When the reaction [C4H3N]H* + Hf(NMe2)4 → [C4H3N]Hf(NMe2)3* + HNMe2 (Hf(NMe2)4 = tetrakis(dimethylamido)hafnium) at a full inhibitor layer of pyrrole (bound by pyrrole → C4H4N* + ½ H2; 4.7 per nm²) on bare W(110) surface (surface cell area 1.48 nm²) is calculated with rev-vdW-DF2//r²SCAN+rVV10 (remark: not checked against measurements), the E(adsorbed products) − E(separated reactants) is -0.21 eV and the reaction energy between isolated reactants and isolated products is 0.31 eV.
When the breakup of adsorbed SiClN(C(CH₃)(NCH(CH₃)₂))(CH(CH₃)₂) into surface-bound iPr-amd and SiCl fragments on the Ni-terminated δ-Ni₂Si(100) slab (bulk axes b < a < c) (iPr-amd: N,N'-diisopropylacetamidinate) is calculated with rev-vdW-DF2 (remark: not checked against measurements), the energy of reaction with all species adsorbed separately is 0.19 eV.
When the ligand transfer F* + Hacac → acac* + HF, which hands acac to a top Hf atom (originally bonded to 5 F and 1 O) on am-HfO₂ with 6.7 F per nm² of surface (1.19 nm² supercell) is calculated with ωB97M-V//r²SCAN+rVV10 (remark: not checked against measurements; one patch of a glass that a learned potential made; the product has a lower form; the surface is metastable, as it has a lower form), the ΔE (separated reactants → separated products) is 0.40 eV and the desorption energy (E_des) of the gas-phase product is 1.08 eV.
We ran HSE06-D3(BJ)//r²SCAN+rVV10 on the reaction Ga(CH3)3(g) → Ga(CH3)2* + CH3* (dissociative adsorption; the two halves go to the two atoms of one dimer) at whichever two nearby dimer atoms give the lowest path (bare Ge and bare Ge) on clean Ge(001)-2×1 (2.56 nm² cell) (remark: not checked against measurements) and found that its reaction energy relative to the separated reactants is -2.22 eV.
We ran r²SCAN+rVV10//rev-vdW-DF2 on the splitting of surface-bound BO into adsorbed boron and oxygen atoms on Rh(111) (remark: not checked against measurements; the slab's lower magnetic state isn't used) and found that its energy of reaction with all species adsorbed separately is 0.86 eV.
When the surface reaction SiH₂OC(CH₃)(CHC(CH₃)(O))(ads) → acac(ads) + SiH₂(ads) on MnP-type RhSi(011) with Si termination (lattice parameters b < a < c) (acac: acetylacetonate) is calculated with r²SCAN+rVV10//rev-vdW-DF2 (remark: not checked against measurements), the energy of reaction with all species adsorbed separately is 0.83 eV.
We ran rev-vdW-DF2 on the formation of MoOCl₂* and NH* from MoO(NH)Cl₂* on the Mo/N-terminated (001) facet of β-phase Mo₂N (remark: this method puts whole depositions too far uphill) and found that its energy of reaction with all species adsorbed separately is 0.39 eV.
We ran r²SCAN+rVV10//rev-vdW-DF2 on the reaction Co(tmeda)* → Co* + tmeda* on Co(0001) (tmeda: tetramethylethylenediamine) (remark: this method puts whole depositions too far uphill) and found that its energy of reaction with all species adsorbed separately is 0.85 eV.
When the reaction cyclo[C(CH(CH)(CH2))CCHC(CH3)(O)CCH]* → CH3C(O)CCHC(CCH)CH(CH)CH2* on Ru(10-15) is calculated with rev-vdW-DF2 (remark: not checked against measurements), the energy of reaction with all species adsorbed separately is -0.44 eV.
We ran r²SCAN+rVV10 on the reaction Si-C + HF → Si-F + H-C of one molecule with one Si-C bond in a-SiOC (9 at.% C, H-free, Si₄₂C₁₀O₆₄ supercell) (lowest identified by screening such bonds) (remark: this method missed its lab check on reaction energies; the glass is a bond-switching model) and found that its overall reaction energy from the free gas molecule and guest-free glass to the product (negative if downhill) is -2.62 eV.
When the reaction [C2F3O2]* + MoO2Cl2 → Cl* + [C2F3O2]MoO2Cl at a full inhibitor layer of CF3COOH (bound by CF3COOH + OH* → C2O2F3* + H2O; 3.4 per nm²), less one molecule per cell, on amorphous SiO2 with 4.1 OH per nm² (1.45 nm² cell) is calculated with HSE06-D3(BJ)//r²SCAN+rVV10 (remark: not checked against measurements; one patch of a glass that a learned potential made; the slab has a lower form), the E(adsorbed products) − E(separated reactants) is 0.06 eV and the reaction energy between isolated reactants and isolated products is 0.43 eV.
We ran rev-vdW-DF2 on the SiClF₃_ads → SiClF₂_ads + F_ads step on the Ru/Si-terminated surface of CsCl-type RuSi(110) (remark: not checked against measurements) and found that its energy of reaction with all species adsorbed separately is -0.58 eV.
We ran r²SCAN+rVV10 on the reaction B-N + NH3 → B-NH2 + H-N of one molecule with one B-N bond in amorphous SiBCN with 8% H (modelled as Si28B24N54C8H10) (mean over 3 typical bonds) (remark: this method missed its lab check on reaction energies; the glass is a bond-switching model; this glass's gap and easiest reactions may be those of defects; at some sites the attacked bond doesn't fully break) and found that its overall reaction energy from the free gas molecule and guest-free glass to the product (negative if downhill) is 0.07 eV.
When the reaction cyclo[CCCH2CH2CCH(O)CH2CH2]* → cyclo[CCCH2CH2CH(O)CCHCH2]* + H* on Ir(211) is calculated with optB88-vdW//rev-vdW-DF2 (remark: not checked against measurements), the energy of reaction with all species adsorbed separately is -0.54 eV.
We ran r²SCAN+rVV10//rev-vdW-DF2 on the TiSi₂(131) surface step CH₂C(ad) → CHC(ad) + H(ad) (Strukturbericht C54, Si/Ti-terminated, cell edges a < b < c) (remark: not checked against measurements) and found that its energy of reaction with all species adsorbed separately is 0.53 eV.
We ran RPBE//rev-vdW-DF2 on Si₃H₈(a) → SiH₃SiHSiH₃(a) + H(a) on the Si-terminated (112) face of the tetragonal polymorph of MoSi₂ (remark: not checked against measurements) and found that its energy of reaction with all species adsorbed separately is -1.22 eV.
When the reaction [C6H4N3]* + MoO2Cl2 → Cl* + [C6H4N3]MoO2Cl* at a full inhibitor layer of benzotriazole (bound by benzotriazole → C6H4N3* + ½ H2; 5.0 per nm²), less one molecule per cell, on bare TiN(100) slab (surface cell area 1.78 nm²) is calculated with r²SCAN+rVV10 (remark: not checked against measurements), the E(adsorbed products) − E(separated reactants) is -0.49 eV.
We ran optB88-vdW//rev-vdW-DF2 on CH₂N* → CH₂* + N* on Si-terminated HfSi(210) (b < c < a) (remark: not checked against measurements) and found that its energy of reaction with all species adsorbed separately is -0.50 eV.
When the etch step (*Si)(*SiH)SiF2 → the surface without it + SiF2(g) (SiF2 leaving; once the site has reacted with 1 HF) on Si(110), with one H on each top Si atom (1.25 nm² cell) is calculated with HSE06-D3(BJ)//r²SCAN+rVV10 (remark: not checked against measurements), the reaction energy (to the adsorbed products, before desorption) is 1.63 eV.
When the reaction SiI2* → SiI* + I* on Si-terminated tetragonal WSi2(112) is calculated with r²SCAN+rVV10//rev-vdW-DF2 (remark: not checked against measurements; a pose with a barely broken bond is lower), the energy of reaction with all species adsorbed separately is -0.39 eV.
When the reaction Mo(CO)6 → Mo(CO)5* + CO at a full inhibitor layer of methanesulfonic acid (bound by MeSO3H + OH* → CH3SO3* + H2O; 3.6 per nm²), less one molecule per cell, on OH-terminated amorphous Al₂O₃ (7.2 OH nm⁻²) (surface cell area 1.11 nm²) is calculated with HSE06-D3(BJ)//r²SCAN+rVV10 (remark: not checked against measurements; one patch of a glass that a learned potential made; the slab has a lower form), the E(adsorbed products) − E(separated reactants) is 1.06 eV and the reaction energy between isolated reactants and isolated products is 1.12 eV.
We ran optB88-vdW//r²SCAN+rVV10 on the reaction Mo(CO)6 → MoC6O6(NH2)* (in which the surface's Si-N bond parts, with what it took from the surface in brackets) at a full inhibitor layer of acetylacetone (enol) (bound by Hacac + NH2* → C5H7O2* + NH3; 3.4 per nm²), less one molecule per cell, on NH₂/NH-terminated amorphous Si₃N₄ (4.3 NH₂/nm², 4.3 NH/nm²) (surface cell area 1.16 nm²) (remark: not checked against measurements; its edge-sharing tetrahedra may be unusually reactive; one patch of a glass that a learned potential made; the slab has a lower form) and found that its E(adsorbed products) − E(separated reactants) is 0.00 eV.
When splitting of chemisorbed SiH₂I₂ into adsorbed SiH₂I and an iodine adatom on Si-terminated Mo₃Si(110) is calculated with r²SCAN+rVV10//rev-vdW-DF2 (remark: not checked against measurements), the energy of reaction with all species adsorbed separately is -0.08 eV.
When the reaction Ta(CH3NCH2)* → Ta* + CH3NCH2* on N-terminated ε-TaN(10-11) is calculated with r²SCAN+rVV10//rev-vdW-DF2 (remark: this method puts whole depositions too far uphill), the energy of reaction with all species adsorbed separately is 0.35 eV.